First-principles data

According to r2SCAN, HfW2Ti5C8 [C2/m] has a density of electronic states g(E) within roughly 0.4 eV on either side of the Fermi level of 0.249 states/eV per atom.
According to WC, the (100) facet of BaCu2PAs [I4mm] (8.2 Å film) (remark: doubtful) has a density of electronic states g(E) within roughly 0.2 eV on either side of the Fermi level of 0.445 states/eV per atom.
According to r2SCAN, the (10-10) surface of LiCaP [P-62m] (6.0 Å film) (remark: doubtful: it includes the strain energy of another functional's geometry) has a surface energy of 1.1 J m⁻².
At the MACE-MPA-0 (machine-learned potential) level, C_i^0 in Fe2VN3 [P3m1] (24-atom cell, from the pure elements) shows a formation energy of 1.8 eV.
At the PBE level, ordered Sc0.4In0.2Al0.4N [C2/m] shows a unit-cell parameter a of 10.40 Å, a b lattice parameter of 3.098 Å, a unit-cell parameter c of 7.576 Å, a volumetric mass density of 5.125 g/cm^3, a mean nearest-neighbour (NN) spacing of 2.135 Å and an interaxial angle β in the conventional cell of 119.2 deg.
According to LDA, the (001) facet of Ti4VN5 [Immm] (7.4 Å film) (remark: doubtful: it includes the strain energy of another functional's geometry) has a surface energy of 3.3 J m⁻².
At the PBEsol level, Ga4Al2PAs5 [P3m1] shows a unit-cell parameter a of 3.967 Å and a unit-cell parameter c of 19.64 Å.
At the PBEsol level, the (100) facet of In2GaSb3 [Imm2] (9.0 Å film) shows an electron affinity of 3.9 eV.
According to r2SCAN, N_O (site 2 of 8) in ordered Hf0.25Ti0.75O2 [Cm] (4.17% N) has a total magnetization of the cell of 1 μB and a maximum local spin moment of 0.556 μB.
At the PBE level, TaWMo2 [Fm-3m] (remark: without LO-TO splitting) shows a highest-frequency Γ mode without LO–TO splitting of 229 cm⁻¹.
According to r2SCAN, V_Hf^0 in anatase HfO2 (30-atom cell) has a total magnetization of the cell of 4 μB and a maximum local spin moment of 0.625 μB.
At the r²SCAN+rVV10 level, a (0001) slab of RhPd2 (about 14 Å thick ({111} on the underlying cubic axes)) shows a work function Φ of 5.1 eV.
At the r²SCAN+D3(BJ) level, a sheet of 3R-MoSe2 [R3m] (2 layers) shows a harmonic mean of the directional hole effective masses of 1.351 m₀.
At the MACE-MPA-0+D3(BJ) (machine-learned potential) level, vanadium on the Mo site in W2MoS6 [P1] (1 in 4) shows a ΔE_sub of 0.1 eV.
According to PBE0, MgHgSe2 [P3m1] has a calculated maximum bandgap in the neighbourhood of the Fermi energy of 1.823 eV and a calculated highest occupied to lowest unoccupied eigenvalue gap of 1.823 eV.
According to PW91, the (0001) facet of hexagonal close-packed Ge (10.0 Å film) has a density of electronic states g(E) within roughly 0.2 eV on either side of the Fermi level of 0.471 states/eV per atom.
At the PBEsol level, CoCu2 [Fm-3m] shows a unit-cell parameter a of 5.433 Å.
According to PET-OMAD-S (machine-learned potential), a two-dimensional structure of Zn3Si2GeS9 has a ΔHf of -0.5 eV atom⁻¹.
According to PBE, the (11-20) facet of NbSiC2 [P3m1] (8.0 Å film) has a work function Φ of 4.0 eV.
At the r2SCAN level, a neutral N vacancy in AlN [R-3m] (under +0.8% of biaxial strain in the (111) plane, 32-atom cell, N-rich) (remark: doubtful: it includes the strain energy of another functional's geometry) shows a formation energy of 7.0 eV.
At the PBE level, the (11-20) surface of AgAl [R-3m] (13.3 Å film) shows a density of electronic states g(E) within roughly 0.2 eV on either side of the Fermi level of 0.400 states/eV per atom.
At the PBEsol level, the (010) facet of orthorhombic MnCoSi (3.6 Å film) shows a surface energy of 2.5 J m⁻².
According to PBEsol, InGaAl2Se5S [Pm] has a harmonic mean of the directional hole effective masses of 0.717 m₀ and an alloy formation enthalpy from the Pm parent compounds InGaAl2Se6 and InGaAl2S6 of 11.82 meV per atom.
At the PBE0@PBE level, the (010) facet of Al2GeSiO7 [Cm] (3.9 Å film) (remark: doubtful: the cell's symmetry or starting geometry may have kept it from a lower structure) shows an electron affinity of 3.7 eV.